First-principles data

When Ca4Cu3H12 (Im-3m) is calculated with PBEsol with the coupling to phonons, the Sommerfeld coefficient is 8.60 mJ/(mol K²).